First-principles data

DFT (r2SCAN) gives Ca2Rh3GaSi4 (P-4m2) a minimum rhodium–silicon bond distance d_min of 2.39 Å, a minimum gallium–silicon bond distance d_min of 2.49 Å and a minimum calcium–silicon bond distance d_min of 3.09 Å.
DFT (r2SCAN) gives ScZrIrPd (F-43m) a minimum scandium–iridium bond distance d_min of 2.84 Å, a minimum zirconium–iridium bond distance d_min of 2.84 Å and a minimum zirconium–palladium bond distance d_min of 2.84 Å.
DFT (r2SCAN) gives tetragonal Sc₂IrPt (P4/mmm, tetragonal) a minimum scandium–iridium bond distance d_min of 2.80 Å and a minimum scandium–platinum bond distance d_min of 2.83 Å.
r2SCAN+rVV10 gives FrCeSe2 (R-3m) a minimum cerium–selenium bond distance d_min of 3.00 Å and a minimum francium–selenium bond distance d_min of 3.68 Å.
DFT (r2SCAN) gives tetragonal Ti₂VFe₅B₂ (P4/mbm, tetragonal) a minimum iron–boron bond distance d_min of 2.04 Å, a minimum vanadium–iron bond distance d_min of 2.39 Å and a minimum titanium–boron bond distance d_min of 2.45 Å.
r2SCAN+rVV10 predicts that Tl3Pb2PuTe6 (C2/m) has a minimum plutonium–tellurium bond distance d_min of 3.05 Å, a minimum lead–tellurium bond distance d_min of 3.22 Å and a minimum thallium–tellurium bond distance d_min of 3.30 Å.
DFT (r2SCAN) predicts that orthorhombic Sc₇SnS₅ (Cmcm, orthorhombic) has a minimum scandium–sulfur bond distance d_min of 2.52 Å and a minimum scandium–tin bond distance d_min of 2.92 Å.
DFT (r2SCAN) gives tetragonal Co₄Al (I4/m, tetragonal) a Co–Co nearest-neighbor distance of 2.44 Å and a minimum cobalt–aluminum bond distance d_min of 2.51 Å.
r2SCAN+rVV10 gives DySBr (Pmmn) a minimum dysprosium–sulfur bond distance d_min of 2.71 Å and a minimum dysprosium–bromine bond distance d_min of 2.80 Å.
DFT (r2SCAN) gives tetragonal Zr₂NbIn (P4/mmm, tetragonal) a minimum zirconium–indium bond distance d_min of 3.05 Å and a minimum zirconium–niobium bond distance d_min of 3.05 Å.
r2SCAN+rVV10 gives monoclinic Y₂GeCl₈ (C2/m, monoclinic) a minimum germanium–chlorine bond distance d_min of 2.64 Å and a minimum yttrium–chlorine bond distance d_min of 2.64 Å.
r2SCAN+rVV10 predicts that C11H19NO (P21) has a minimum hydrogen–oxygen bond distance d_min of 1.00 Å, a minimum hydrogen–nitrogen bond distance d_min of 1.01 Å, a minimum carbon–hydrogen bond distance d_min of 1.08 Å, a C–C nearest-neighbor distance of 1.33 Å and a minimum carbon–oxygen bond distance d_min of 1.43 Å.
DFT (r2SCAN) gives orthorhombic La₂RhZn₅ (Cmcm, orthorhombic) a Zn–Zn nearest-neighbor distance of 2.50 Å, a minimum rhodium–zinc bond distance d_min of 2.55 Å, a minimum lanthanum–rhodium bond distance d_min of 3.03 Å and a minimum lanthanum–zinc bond distance d_min of 3.10 Å.
DFT (r2SCAN) predicts that hexagonal Ba₃Cu₂Ga₄ (P-6m2, hexagonal) has a Cu–Cu nearest-neighbor distance of 2.52 Å, a minimum copper–gallium bond distance d_min of 2.52 Å, a Ga–Ga nearest-neighbor distance of 2.52 Å, a minimum barium–copper bond distance d_min of 3.38 Å and a minimum barium–gallium bond distance d_min of 3.52 Å.
DFT (r2SCAN) gives TaRuPt2 (P4/mmm) a Pt–Pt nearest-neighbor distance of 2.73 Å and a minimum tantalum–ruthenium bond distance d_min of 2.73 Å.
r2SCAN+rVV10 gives orthorhombic CsCaGaTe₃ (Cmcm, orthorhombic) a minimum gallium–tellurium bond distance d_min of 2.58 Å, a minimum calcium–tellurium bond distance d_min of 3.13 Å and a minimum cesium–tellurium bond distance d_min of 3.84 Å.